DFT results

With RPBE//rev-vdW-DF2, we obtain for the reaction H2O* → OH* + H* on Ir(111) precovered with 2.5 Me-amd per nm² (1.61 nm² cell, Me-amd: N,N'-dimethylacetamidinate) a reaction barrier measured from the adsorbed reactant of 1.12 eV, a reverse barrier referenced to the products adsorbed separately of 0.49 eV and an Ea,app (from the gas-phase reactant) of 0.74 eV. With RPBE//rev-vdW-DF2, we obtain for Rh(acac)(CO)* → Rh(CO)* + acac* on Rh(100) (acac: acetylacetonate) a reaction barrier measured from the adsorbed reactant of 0.91 eV.